According to SevenNet-l3i5 (machine-learned potential), PbGeAs2O8 in C2/m (in the unit cell of BaGeAs2O8) has an arithmetic mean of the Voigt and Reuss shear moduli of 32.47 GPa, a Hill-averaged Young's modulus of 80.30 GPa, a Poisson's ratio (Voigt–Reuss–Hill average) of 0.236, a longitudinal wave speed cL in a polycrystal of 4.251 km s⁻¹, an isotropic aggregate VS of 2.497 km s⁻¹ and a θD from the mean sound velocity of 335.5 K.
At the PET-OMat-S (machine-learned potential) level, Sn2PbCdSe4 in Cmmm shows an atomic volume of 27 Å³ per atom.
According to PET-OMAD-S (machine-learned potential), HfV2N2 in Immm (on the lattice of HfTi2N2) has an arithmetic mean of the Voigt and Reuss shear moduli of 83.72 GPa, a Hill-averaged Young's modulus of 208.4 GPa, a Poisson's ratio (Voigt–Reuss–Hill average) of 0.245, a longitudinal wave speed cL in a polycrystal of 5.393 km s⁻¹, an isotropic aggregate VS of 3.136 km s⁻¹ and a θD from the mean sound velocity of 452.1 K.
According to AM05, BaPb2Te3 in P-3m1 ((0001) biaxial strain, ε = -1%) has an atomic volume of 36 Å³ per atom.